PBE0-D3(BJ) run on gas-phase reaction VMe4 → VMe3 + Me finished: V-C distance to the leaving ligand in the reactant = 2.007 Å, total Wiberg-Mayer bond order to the leaving ligand = 0.90, relaxed force constant of the bond that breaks = 205 N/m, Bader charge on the leaving ligand in the reactant = -0.43 e, electronic dissociation energy to unrelaxed fragments = 271 kJ/mol